{"formula": "ordered Hg₀.₅Zn₀.₅S", "sg": "R3̄m", "xc": "DFT-LDA", "atomic volume [Å3/atom]": 17.6}
{"formula": "orthorhombic PtSi", "sg": "Pnma", "case": "+1% uniaxial strain along [001]", "xc": "DFT (PBEsol)", "near-Fermi-level density of states (DOS, window half-width ≈ 0.2 eV) [states/eV per atom]": 0.241, "ΔE vs. the undeformed cell [meV per atom]": 0.971, "uniaxial stress (tension positive) [GPa]": 1.951}
{"formula": "Ni₇Al₂Ga₂", "sg": "P6̄m2", "case": "-1% biaxial strain in the (0001) plane", "xc": "PET-OMat-S (machine-learned potential)", "atomic volume [Å3/atom]": 12.2}
{"formula": "zinc-blende CuCl", "measured": "band gap 3.4 eV", "xc": "DFT (PBE)", "calculated band gap Eg [eV]": 0.52}
{"formula": "TiMoS2Te2", "sg": "P-6m2", "case": "+0.75% biaxial strain in the (0001) plane", "xc": "r2SCAN+rVV10", "near-Fermi-level density of states (DOS, window half-width ≈ 0.2 eV) [states/eV per atom]": 0.593, "spin polarization near the Fermi level [%]": 44.07, "maximum spin magnetic moment on a single atom [Bohr magnetons]": 0.227}
{"formula": "ordered K₀.₅Li₀.₅Ta₀.₅Nb₀.₅S₃", "sg": "R3", "xc": "DFT (PBEsol)", "calculated band gap Eg [eV]": 0.55}
{"formula": "ordered Cd₀.₂Zn₀.₈Se", "sg": "I4̄m2", "case": "+2.25% shear strain between [110] and [001]", "xc": "PET-MAD-S 1.6 (machine-learned potential)", "ΔE vs. the undeformed cell [meV per atom]": 1.288, "shear stress σs [GPa]": 0.765}
{"formula": "KBe2BO3F2", "sg": "R32", "case": "started as R32", "xc": "DFT (PBEsol)", "remark": "without LO-TO splitting", "top zone-centre optical mode [1/cm]": 1298}
{"formula": "ordered MoS₁.₅Se₀.₅", "sg": "P3m1", "xc": "GFN1-xTB (tight binding)", "remark": "doubtful: it relaxed to a cell whose proportions differ from the given one's by over 8%", "atomic volume [Å3/atom]": 18.5}
{"formula": "ordered GaTe₀.₅Se₀.₅", "sg": "R3m", "xc": "DFT-LDA", "remark": "without LO-TO splitting", "top zone-centre optical mode [1/cm]": 301}
{"formula": "Rb3CuO2", "sg": "P21/c", "case": "+2.25% shear strain between [100] and [010]", "xc": "DFT (PBEsol)", "calculated band gap Eg [eV]": 1.50}
{"formula": "AlB₇N₈", "sg": "Cm", "case": "at 2 GPa", "xc": "PBE+D3(BJ)", "conduction-band effective mass [mₑ]": 1.96}